Computed values

* gallium antimonide: PBEsol (remark: doubtful: the k-mesh, or the interpolation on it, may be too coarse) speed of sound (longitudinal, polycrystalline) 3.599 km s⁻¹, S-wave velocity of the polycrystalline material 1.939 km s⁻¹, Debye temperature from elastic wave velocities 210.8 K [measured: longitudinal speed of sound 4.3 km/s, transverse speed of sound 2.52 km/s, Debye temperature 266 K (referred to 0 K)]